{"compound": "NbS2IBr", "space_group": "P-1, no. 2", "method": "r2SCAN+D3(BJ)", "cell length a [Å]": 6.613, "lattice constant b [Å]": 6.802, "c-axis length [Å]": 7.668, "ρ [g/cm³]": 4.543, "average nearest-neighbour interatomic distance [Å]": 2.439}
{"compound": "TaTi3N2", "space_group": "Imm2, no. 44", "method": "DFT (PBEsol)", "polycrystalline shear wave velocity [km s⁻¹]": 3.422, "Debye temperature from elastic constants [K]": 490.5}
{"compound": "Ga2In2AsSb3", "space_group": "P3m1, no. 156", "method": "r2SCAN meta-GGA", "calculated Eg [eV]": 0.00}
{"compound": "CaMgCd2Se4", "space_group": "P2/m, no. 10", "method": "DFT (PBEsol)", "bulk modulus [GPa]": 64}
{"compound": "weberite-type TaLa3O7", "space_group": "Cmcm, no. 63", "system": "uniaxially strained by -1% along [010]", "method": "r2SCAN+SOC", "energy relative to the unstrained structure [meV atom⁻¹]": 0.673, "axial stress under uniaxial loading (tensile positive) [GPa]": -1.449}
{"compound": "LiKO", "space_group": "I4/mmm, no. 139", "method": "DFT (PBEsol)", "conduction-band effective mass [m₀]": 0.49}
{"compound": "Ru4S3OCl4", "space_group": "P3m1, no. 156", "method": "HSE06 hybrid DFT", "remark": "doubtful", "maximum local spin moment [μB]": 0.821}
{"compound": "IrMn3Hf2", "space_group": "R-3m, no. 166", "system": "(11-20) plane strained biaxially by -2%", "method": "DFT (PBEsol)", "remark": "not the ground state; doubtful", "cell volume per atom [Å3/atom]": 14.2}
{"compound": "Hg2Cd3Se5", "space_group": "R3m, no. 160", "method": "r2SCAN meta-GGA", "ρ [g/cm³]": 6.461, "average nearest-neighbour interatomic distance [Å]": 2.662, "cell length a [Å]": 4.354, "c-axis length [Å]": 53.23, "⟨d⟩ from the Se site to its 4 NNs [Å]": 2.665}
{"compound": "Sn2AgIn2", "space_group": "P3m1, no. 156", "method": "DFT (PBEsol)", "bulk modulus [GPa]": 52}
{"compound": "Zn3SnSe2Te2", "space_group": "Amm2, no. 38", "method": "HSE06 hybrid DFT", "remark": "doubtful: it includes the strain energy of another functional's geometry", "E_form [eV atom⁻¹]": -0.54}
{"compound": "SrCs2Cl4", "space_group": "I4/mmm, no. 139", "method": "r2SCAN meta-GGA", "remark": "without LO-TO splitting", "highest-frequency Γ mode without LO–TO splitting [1/cm]": 258}
{"compound": "Mg2Ba2SeS3", "space_group": "Pmm2, no. 25", "system": "uniaxially strained by +1% along [001]", "method": "DFT (PBEsol)", "minimum optical phonon frequency ω_min at the Γ point (imaginary modes negative) [1/cm]": 47.47, "direction-averaged optical dielectric constant": 5.375, "n_avg (long-wavelength limit, mean over directions)": 2.318}
{"compound": "RbCO3", "space_group": "R-3c, no. 167", "method": "TM", "remark": "doubtful: the average over energy may be far from the value at the Fermi level itself, and can even change the other way", "density of states within about 0.2 eV of the Fermi energy [states/eV per atom]": 1.100}
{"compound": "ZrSe3", "space_group": "P21/m", "system": "-1.5% biaxial strain in the (001) plane", "method": "rVV10", "minimum optical phonon frequency ω_min at the Γ point (imaginary modes negative) [1/cm]": 38.37}
{"compound": "NiAlMo2", "space_group": "Cmmm, no. 65", "method": "DFT (PBEsol)", "minimum optical phonon frequency ω_min at the Γ point (imaginary modes negative) [1/cm]": 18.65}
{"compound": "Cd4SSeTe2", "space_group": "P-42m, no. 111", "system": "strained +4.5% in shear between [001] and [100]", "method": "HSE06 hybrid DFT", "remark": "without LO-TO splitting", "highest-frequency Γ mode without LO–TO splitting [1/cm]": 238}
{"compound": "ScK2CsP2O8", "space_group": "P-3m1, no. 164", "system": "uniaxially strained by -2.4% along [11-20]", "method": "r2SCAN meta-GGA", "static k value": 9.1}
{"compound": "SnInAg2Ba", "space_group": "I-4m2, no. 119", "method": "DFT (PBEsol)", "ρ0λ within the basal plane [10⁻¹⁶ Ω m²]": 10.85, "ρ0λ along c [10⁻¹⁶ Ω m²]": 25.21, "isotropic Poisson ratio (VRH)": 0.332, "speed of sound (longitudinal, polycrystalline) [km s⁻¹]": 3.283, "polycrystalline shear wave velocity [km s⁻¹]": 1.648, "Debye temperature from elastic constants [K]": 185.8}
{"compound": "KCsTeBr4I2", "space_group": "I-4m2, no. 119", "method": "HSE06 hybrid DFT", "cell volume per atom [Å3/atom]": 40.6}
{"compound": "RhZrLiSi", "space_group": "F-43m, no. 216", "method": "PBEsol+DMFT", "highest long-lived on-site d-electron moment in the paramagnetic (PM) phase [μB]": 0.034, "max. instantaneous d moment [μB]": 1.209}
{"compound": "WH", "space_group": "P63/mmc, no. 194", "system": "-4.5% biaxial strain parallel to (0001), zero out-of-plane strain", "method": "DFT-LDA", "minimum optical phonon frequency ω_min at the Γ point (imaginary modes negative) [1/cm]": 162.1}
{"compound": "MoIrZn", "space_group": "P4mm", "method": "AM05", "density of states within about 0.2 eV of the Fermi energy [states/eV per atom]": 0.404}
{"compound": "PtPdTa10", "space_group": "C2/m, no. 12", "method": "r2SCAN meta-GGA", "density of states within about 0.4 eV of the Fermi energy [states/eV per atom]": 0.823, "max. Γ phonon freq. (computed cell) [1/cm]": 183.5}
{"compound": "GaIn4P2As3", "space_group": "Imm2", "method": "DFT (PBEsol)", "bulk modulus [GPa]": 62}
{"compound": "Al2CaS4", "space_group": "R-3m, no. 166", "method": "r2SCAN+D3(BJ)", "E_form [eV atom⁻¹]": -1.60}
{"compound": "AlGa3N2P2", "space_group": "Cmm2, no. 35", "method": "PET-OMAD-S (machine-learned potential)", "Debye temperature from elastic constants [K]": 496.6}
{"compound": "ZrAuGe2", "space_group": "P4/nmm", "method": "r2SCAN meta-GGA", "remark": "without LO-TO splitting", "highest-frequency Γ mode without LO–TO splitting [1/cm]": 212}
{"compound": "TiScMg", "space_group": "P3m1, no. 156", "system": "in the unit cell of MgScZr", "method": "DFT (PBEsol)", "remark": "without LO-TO splitting", "highest-frequency Γ mode without LO–TO splitting [1/cm]": 227}
{"compound": "MnGaP2O8", "space_group": "C2", "method": "BEEF-vdW", "maximum local spin moment [μB]": 3.591}
{"compound": "Cu2GeTe3", "space_group": "Imm2, no. 44", "system": "(010) plane strained biaxially by -1%", "method": "PET-MAD-S 1.6 (machine-learned potential)", "energy relative to the unstrained structure [meV atom⁻¹]": 1.633, "half-trace of the in-plane stress tensor (compression negative) [GPa]": -0.985}
{"compound": "Ti2Si", "space_group": "I4/mcm, no. 140", "method": "PET-MAD-S 1.6 (machine-learned potential)", "cell volume per atom [Å3/atom]": 15.6}